First-principles data

Formula	Space group	System	Theory	Net spin on all the Ga atoms [electrons]	Net spin on all the In atoms [electrons]	Net spin on all the O atoms [electrons]	Net spin on all the Zn atoms [electrons]
monoclinic GaInO4Zn	P2/m	antisite Zn on the Ga sublattice, Ga and Zn arranged in rows, +1 charge state, total spin 1, symmetry close to Cs	DD-PBE0 on HSE06 geometries	-0.02	-0.01	1.99	0.04